Computed values

## Cu/1H-MoSe2 monolayer with one upper-face Se monovacancy (one Cu atom, no substrate), adsorbed state for incidence from below
r²SCAN+rVV10 results
remark: this method missed its lab check
out-of-plane position relative to the sheet centre plane: -2.76 Å